Simulation summary

Within PBE, tetragonal Ti3NbN4 (titanium niobium nitride) (P4/mmm, tetragonal) (uniaxial [110] strain of -1.2%) is found to have a volume per atom of 10 Å^3/atom.
Measurements on unstrained MgO (Fm-3m) find a band gap of 7.6 eV. Within PBE, wurtzite magnesia (-2% biaxial strain parallel to (10-10)) is found to have a calculated band gap of 3.4 eV.
Within HSE06@PBE, hexagonal hafnium orthosilicate (P63mc, hexagonal) is found to have a calculated minimum direct energy gap of 6.396 eV.
Within LDA, demicheleite-(Cl) (bismuth sulfide chloride) (-1% biaxial strain parallel to (001)) is found to have a CBM effective mass of 0.72 m0.
Within MACE-MPA-0 (machine-learned potential), trigonal Ge5Si2C (P3m1, trigonal) (uniaxial [11-20] strain of +1.5%) is found to have a volume per atom of 20 Å^3/atom.
Within LDA, rhombohedral ordered CdS0.6Se0.4 (R3m, rhombohedral) (+2% biaxial strain parallel to (0001)) is found to have a volume per atom of 26 Å^3/atom.
orthorhombic La2TiO5 (lanthanum titanium oxide) (Pnma, orthorhombic) (-2% biaxial strain parallel to (001)) was studied in PBEsol, where its longest center-to-vertex distance in the La coordination polyhedron equals 2.550 Å and its lattice strain perpendicular to the (001) planes equals 2.653 %.
Zr3SiO8 (P-43m) (+3.6% uniaxial strain along [110]) was studied in PBEsol (remark: doubtful), where its harmonic mean of the directional hole effective masses equals 2.649 m0.